Simulation summary

## ordered AlSiAs<sub>0.75</sub>P<sub>0.25</sub> (Cm, No. 8)
rev-vdW-DF2 results
remark: doubtful
mean electron mass: 0.37 electron masses

## Zr<sub>5</sub>Co (P4/mmm, No. 123)
r2SCAN results
density of states within about 0.2 eV of the Fermi level: 1.054 states/eV per atom

## Li<sub>2</sub>AcAlTeSe<sub>2</sub>S (P1, No. 1)
mBJ results
hole mass (harmonic mean over directions): 0.779 m_e

## Al<sub>2</sub>BP<sub>2</sub>As (P3m1, No. 156), under biaxial strain of -0.5% in the (10-10) plane
HSE06 results
computed band gap: 1.73 eV